PET-OMat-S (machine-learned potential) predicts that intermetallic YNiGa (space group P6_3/mmc, #194) (remark: without LO-TO splitting) has a highest Γ-point phonon frequency of 215 cm⁻¹.
PBEsol predicts that intermetallic LaSc2In3 (space group P4/mmm, #123) (remark: without LO-TO splitting) has a highest Γ-point phonon frequency of 197 cm⁻¹.
r2SCAN predicts that HfZrV2Ge2 (hafnium zirconium vanadium germanide) (space group I4mm, #107) (remark: without LO-TO splitting) has a highest Γ-point phonon frequency of 290 cm⁻¹.
HSE06 gives intermetallic Ni2Ga2Al (space group P-3m1, #164) (remark: without LO-TO splitting) a highest Γ-point phonon frequency of 352 cm⁻¹.
r2SCAN predicts that K2Ca2BiAs (potassium calcium bismuth arsenide) (space group P4mm, #99) (-0.75% (001) biaxial strain) (remark: without LO-TO splitting) has a highest Γ-point phonon frequency of 213 cm⁻¹.
r2SCAN gives Ti2CuGe (titanium copper germanide) (space group P4/mmm, #123) (+1% (001) biaxial strain) (remark: without LO-TO splitting) a highest Γ-point phonon frequency of 324 cm⁻¹.
PBEsol predicts that intermetallic SrPdAl3 (space group I4mm, #107) (strained +3.38% in shear between [001] and [110]) (remark: without LO-TO splitting) has a highest Γ-point phonon frequency of 313 cm⁻¹.
PBEsol gives LiKO (lithium potassium oxide) (space group R3m, #160) (remark: without LO-TO splitting) a highest Γ-point phonon frequency of 470 cm⁻¹.
SevenNet-l3i5 (machine-learned potential) predicts that Ba3MoO6 (barium molybdenum oxide) (space group C2/m, #12) (remark: without LO-TO splitting) has a highest Γ-point phonon frequency of 723 cm⁻¹.
PBEsol gives MoPd6Zn (space group P4/mmm) (remark: without LO-TO splitting) a highest Γ-point phonon frequency of 230 cm⁻¹.
r2SCAN predicts that CuAlSTe (space group Cc, #9) (+2% (001) biaxial strain) (remark: without LO-TO splitting) has a highest Γ-point phonon frequency of 404 cm⁻¹.
r2SCAN+D3(BJ)-ATM predicts that K4OBrI (space group I4mm) (remark: without LO-TO splitting) has a highest Γ-point phonon frequency of 291 cm⁻¹.
rVV10 gives Hf2Zr2S3Se5 (space group P3m1, #156) (-1.5% (0001) biaxial strain) (remark: without LO-TO splitting) a highest Γ-point phonon frequency of 316 cm⁻¹.
SevenNet-l3i5 (machine-learned potential) gives Li6PO5I (space group F-43m) (remark: without LO-TO splitting) a highest Γ-point phonon frequency of 946 cm⁻¹.
PBEsol gives intermetallic VAu (space group P4/nmm, #129) (in the TiAu lattice) (remark: without LO-TO splitting) a highest Γ-point phonon frequency of 202 cm⁻¹.
PET-MAD-S 1.6 (machine-learned potential) gives Pt5Pd (space group Cmmm) (+1.5% shear strain between [001] and [100]) (remark: without LO-TO splitting) a highest Γ-point phonon frequency of 189 cm⁻¹.
PBEsol predicts that In3Al2P4Sb (space group R3m, #160) (+1.5% (0001) biaxial strain) (remark: without LO-TO splitting) has a highest Γ-point phonon frequency of 422 cm⁻¹.
HSE06 predicts that intermetallic MgZr2Rh (space group P4mm, #99) (at 6 GPa) (remark: without LO-TO splitting) has a highest Γ-point phonon frequency of 312 cm⁻¹.
r2SCAN gives Al4NAs3 (space group Amm2, #38) (+2% (010) biaxial strain) (remark: without LO-TO splitting) a highest Γ-point phonon frequency of 555 cm⁻¹.
r2SCAN gives Ru3Pt2Ni (space group P4/mmm) (-0.75% biaxial strain in the (100) plane) (remark: without LO-TO splitting) a highest Γ-point phonon frequency of 256 cm⁻¹.
PET-OMAD-S (machine-learned potential) predicts that MgZnO2 (space group P-4m2) (remark: without LO-TO splitting) has a highest Γ-point phonon frequency of 530 cm⁻¹.
r2SCAN gives Ge2Si7C (space group R3m, #160) (remark: without LO-TO splitting) a highest Γ-point phonon frequency of 746 cm⁻¹.
HISS gives MoPt2 (space group Immm) (-1.6% biaxial strain in the (100) plane) (remark: without LO-TO splitting) a highest Γ-point phonon frequency of 209 cm⁻¹.
rev-vdW-DF2 predicts that HgGaCl (mercury gallium chloride) (space group P3m1, #156) (remark: without LO-TO splitting) has a highest Γ-point phonon frequency of 139 cm⁻¹.
PBEsol gives TiMo2Si2C5 (space group P3m1, #156) (remark: without LO-TO splitting) a highest Γ-point phonon frequency of 781 cm⁻¹.
r2SCAN predicts that intermetallic Ta3AuZn2 (space group P4/mmm, #123) (remark: without LO-TO splitting) has a highest Γ-point phonon frequency of 234 cm⁻¹.
MACE-MPA-0 (machine-learned potential) gives K2Na2MgZn3P4 (space group Fmm2, #42) (under uniaxial strain of +3% in the [100] direction) (remark: without LO-TO splitting) a highest Γ-point phonon frequency of 309 cm⁻¹.
rVV10 gives ZrSn2S5Se (space group P3m1, #156) (in the TiSn2S5Se lattice) (remark: without LO-TO splitting) a highest Γ-point phonon frequency of 344 cm⁻¹.
r2SCAN predicts that BeCdGeS3O (space group P1, #1) (+2% equibiaxial strain in (010), other strain components zero) (remark: without LO-TO splitting) has a highest Γ-point phonon frequency of 779 cm⁻¹.
PBEsol predicts that CaIn2TiO6 (calcium indium titanium oxide) (space group R3, #146) (at 3 GPa) (remark: without LO-TO splitting) has a highest Γ-point phonon frequency of 645 cm⁻¹.
PBEsol gives BaAg2SnS2Se2 (space group C2, #5) (remark: without LO-TO splitting) a highest Γ-point phonon frequency of 332 cm⁻¹.
CAM-B3LYP predicts that MgHg2Te3 (magnesium mercury telluride) (space group Cmc2_1, #36) (remark: without LO-TO splitting) has a highest Γ-point phonon frequency of 248 cm⁻¹.